compound  space group  functional  result
ordered Ba0.125Sr0.875NbO3  Pm-3m, cubic  r2SCAN  bare plasma frequency ω_pl 4.74 eV; rms electron group velocity at E_F 6.88 ×10⁵ m/s; interconnect figure of merit ρλ 15.1 ×10⁻¹⁶ Ω m²
RbYMnSe3  Cmcm, orthorhombic  r2SCAN+rVV10 shifted to the HSE06 gap  n_∞ 2.27; high-frequency dielectric constant ε_∞ 5.15; index of refraction n for 589 nm light 2.41; birefringence Δn at long wavelengths 0.181; birefringence Δn at 589 nm 0.258; Abbe number V_d 11
Bi2O2S  I4/mmm, tetragonal  r2SCAN  energy above hull (E_hull) 0.0 meV/atom; E_coh 3.68 eV/atom; mass density 9.03 g/cm^3; energy of formation including the spin-orbit interaction -0.858 eV/atom
La8AuZn2  C2/m  r2SCAN  elastic constant C46 -2.5 GPa
NaW7O17(PO4)2  P1, triclinic  r2SCAN+U  W 5d electron count per atom (filled states) 3.1; barycentre of the filled part of the W 5d band referenced to the Fermi energy -6.65 eV; P 3p electron count per atom (filled states) 1.0; barycentre of the filled part of the P 3p band referenced to the Fermi energy -8.17 eV; O 2p electron count per atom (filled states) 4.9; barycentre of the filled part of the O 2p band referenced to the Fermi energy -5.60 eV
C22H28Br2N4O2PdS2  P-1  r2SCAN+rVV10 shifted to the HSE06 gap  photon energy at which the direct absorption coefficient reaches 1 μm⁻¹ 3.60 eV; theoretical onset–gap separation (E_onset − E_gap) 0.42 eV; photon energy at which the direct absorption coefficient reaches 10 μm⁻¹ 3.70 eV; linear absorption coefficient (direct transitions, 589 nm) 0.00 per μm; theoretical maximum power conversion efficiency of a 0.5 μm thick solar cell from direct absorption 1.1 %
Mn6O5F7  C2, monoclinic  r2SCAN+U  bulk-to-shear modulus ratio 3.09; longitudinal speed of sound 6.34 km/s; shear-wave speed c_s 3.02 km/s; average sound velocity 3.39 km/s; θ_Debye 449 K; theoretical minimum κ_L 1.4 W/m·K
CuPd3O6  P1  r2SCAN+U  d_NN(Cu–O) 1.89 Å; d_NN(Pd–O) 1.97 Å
Pt2FeAl  I4/mmm, tetragonal  r2SCAN  elastic constant C11 301 GPa; elastic constant C12 193 GPa; elastic constant C13 154 GPa; elastic constant C33 314 GPa; elastic constant C44 89.8 GPa; elastic constant C66 135 GPa
Ca2In4Bi3  C2/m, monoclinic  r2SCAN+rVV10  unscreened Drude plasma frequency ħω_p 4.37 eV; minimum unscreened plasma energy over polarizations 3.60 eV; lowest bulk plasmon energy 12.02 eV; LSPR quality factor −ε′/ε″ (λ = 633 nm) 0.55; solar energy absorption of an opaque layer 27 %; visible light transmittance of a 10 nm film 16 %
SmZn12  I4/mmm, tetragonal  r2SCAN  imaginary part of the dielectric constant due to interband transitions at 0.5 eV 60; imaginary part of the dielectric constant due to interband transitions at 0.75 eV 51; imaginary part of the dielectric constant due to interband transitions at 1 eV 41; imaginary part of the dielectric constant due to interband transitions at 1.25 eV 30; imaginary part of the dielectric constant due to interband transitions at 1.5 eV 31; imaginary part of the dielectric constant due to interband transitions at 2 eV 36
ScZr3Ni2  Pmc21, orthorhombic  r2SCAN  volume-normalized absorption cross section of a small nanosphere in water (400–700 nm) 14 μm²/μm³; volume-normalized absorption cross section of a small nanosphere in water (700–1350 nm) 4.9 μm²/μm³